First-principles data

PBEsol+U predicts that orthorhombic Au₂SnS₂Se in Cmc2₁, orthorhombic has a direction-averaged hole mass mh (harmonic mean) of 1.030 mₑ. mBEEF predicts that monoclinic C₅FeO₅ in C2/c, monoclinic (at 0.5 GPa) (remark: doubtful) has a direction-averaged hole mass mh (harmonic mean) of 6.870 mₑ. vdW-DF2 predicts that orthorhombic ordered Ca₂Sn₀.₅Si₀.₅O₄ in Cmmm, orthorhombic (remark: doubtful) has a direction-averaged hole mass mh (harmonic mean) of 1.462 mₑ. MS2 gives cubic Cs₂PbHgCl₆ in Fm3̄m, cubic (-1.2% uniaxial strain along [111]) a direction-averaged hole mass mh (harmonic mean) of 0.482 mₑ. r²SCAN+D3(BJ) gives tetragonal ordered LiMg₀.₅Zn₀.₅F₃ in P4/mmm, tetragonal (remark: doubtful) a direction-averaged hole mass mh (harmonic mean) of 1.131 mₑ. DFT (r2SCAN) predicts that tetragonal Ba₂GaNbO₆ in P4/mmm, tetragonal (-1.6% uniaxial strain along [100]) (remark: doubtful) has a direction-averaged hole mass mh (harmonic mean) of 1.493 mₑ. r²SCAN+D3(BJ) predicts that C26H12F6P2S4 in P-1 has a direction-averaged hole mass mh (harmonic mean) of 3.156 mₑ, a G_Hill of 4.62 GPa, a Young's modulus (Voigt–Reuss–Hill average) of 12.27 GPa and a VRH Poisson's ratio of 0.327. r²SCAN+D3(BJ) predicts that rhombohedral ZnAl₂Se₄ in R3̄m, rhombohedral (+1% biaxial strain in the (0001) plane) has a direction-averaged hole mass mh (harmonic mean) of 0.712 mₑ, a strain energy Es of 1.884 meV atom⁻¹ and an average in-plane normal stress (+ tensile, − compressive) of 1.318 GPa. DFT (LDA) predicts that monoclinic LiH₄PCO₃ in P2₁/c, monoclinic (+2.4% uniaxial strain along [010]) (remark: doubtful) has a direction-averaged hole mass mh (harmonic mean) of 3.760 mₑ. DFT (r2SCAN) gives Sc3In2N5 in Immm a direction-averaged hole mass mh (harmonic mean) of 0.555 mₑ. LAK gives monoclinic Rb₂SrSn₂S₄ in C2/m, monoclinic a direction-averaged hole mass mh (harmonic mean) of 0.656 mₑ. HSE06+D3 gives C20H8S2 in P21/c (remark: doubtful) a direction-averaged hole mass mh (harmonic mean) of 2.882 mₑ. WC gives rhombohedral K₃RbCdP₂ in R3m, rhombohedral a direction-averaged hole mass mh (harmonic mean) of 2.223 mₑ. r²SCAN+rVV10 gives monoclinic C₅H₈F₄N₂O in C2/c, monoclinic a direction-averaged hole mass mh (harmonic mean) of 7.566 mₑ. DFT (r2SCAN) predicts that monoclinic La₂AlLuO₆ in Pm, monoclinic (remark: doubtful) has a direction-averaged hole mass mh (harmonic mean) of 2.131 mₑ. HLE17 predicts that trigonal NaMgSbCl₆ in P312, trigonal (remark: doubtful) has a direction-averaged hole mass mh (harmonic mean) of 3.695 mₑ. DFT (r2SCAN) gives cubic LiBa₄Nb₃O₁₂ in Im3̄m, cubic (remark: doubtful) a direction-averaged hole mass mh (harmonic mean) of 1.674 mₑ. mBJ gives monoclinic CsK₂Ag₃C₆ in C2/m, monoclinic (remark: doubtful) a direction-averaged hole mass mh (harmonic mean) of 2.063 mₑ. DFT (PBEsol) gives tetragonal LaCuF₄ in P4/mmm, tetragonal (remark: doubtful) a direction-averaged hole mass mh (harmonic mean) of 8.849 mₑ. mBEEF gives trigonal ordered Sc₀.₅Ga₀.₅Y₃N₄ in P3m1, trigonal a direction-averaged hole mass mh (harmonic mean) of 0.355 mₑ and a median photon energy of the optical transitions of 6.081 eV. WC predicts that monoclinic ordered Cs₂Rb₂Zn₀.₅Hg₀.₅Bi₂ in C2/m, monoclinic (at 1.5 GPa) (remark: doubtful) has a direction-averaged hole mass mh (harmonic mean) of 1.004 mₑ. optB88-vdW gives monoclinic C₆H₉BrN₂Se₂ in C2/c, monoclinic (on the lattice of C6H9BrN2S2) (remark: doubtful) a direction-averaged hole mass mh (harmonic mean) of 2.946 mₑ. r²SCAN+SOC predicts that monoclinic Ga₄AlBP₄Sb₂ in Cm, monoclinic has a direction-averaged hole mass mh (harmonic mean) of 0.194 mₑ. rev-vdW-DF2 gives monoclinic CuNCO in P2₁/m, monoclinic (+1.5% biaxial strain in the (001) plane) a direction-averaged hole mass mh (harmonic mean) of 1.715 mₑ, a strain energy Es of 0.237 meV atom⁻¹ and an average in-plane normal stress (+ tensile, − compressive) of 0.266 GPa.